| compound | functional | remark | per-path rate constant for adatom hopping on the terrace at 25 °C [s⁻¹] | per-path rate constant for adatom hopping on the terrace at 100 °C [s⁻¹] | per-path rate constant for adatom hopping on the terrace at 250 °C [s⁻¹] | per-path rate constant for adatom hopping on the terrace at 400 °C [s⁻¹] |
|---|---|---|---|---|---|---|
| a single Mn adatom at a B step (with a triangular microfacet) of Os(0001) | transition-state theory on r2SCAN+rVV10 | this method missed its lab check on barriers | 8e+08 | 4e+09 | 2.5e+10 | 7e+10 |
| single Sb adatom at a densely packed step edge of Al(100) | transition-state theory on r2SCAN+rVV10 | this method missed its lab check on barriers | 0.86 | 260 | 170000 | 6.4e+06 |
| single Ti adatom at a densely packed step edge of Ta(110) | transition-state theory on PBEsol | the same calculation in r2SCAN+rVV10 missed its lab check on barriers; functionals disagree on its spin | 1.1e+08 | 8.2e+08 | 8e+09 | 2.8e+10 |
| single Mg adatom at a densely packed step edge of Ni(100) | transition-state theory on RPBE | the same calculation in r2SCAN+rVV10 missed its lab check on barriers | 1.3e+07 | 1.7e+08 | 3.1e+09 | 1.6e+10 |
| a single Au adatom at a close-packed step of Rh(100) | transition-state theory on r2SCAN+rVV10 with PBEsol's prefactor | this method missed its lab check on barriers; the program warned about an electronic state; the slab's magnetism may be an artefact | 70 | 8800 | 2.2e+06 | 4.7e+07 |
| Zr/Hf(0001) (single adatom, B step, triangular microfacet) | transition-state theory on RPBE with PBEsol's prefactor | the same calculation in r2SCAN+rVV10 missed its lab check on barriers; only a scale, as the barrier is under 3 kT | 2.3e+11 | 3.3e+11 | 5.1e+11 | 6.4e+11 |